WRu2Ni (P4/mmm, tetragonal) by r2SCAN (remark: without LO-TO splitting) => highest Γ-point phonon frequency 235 cm⁻¹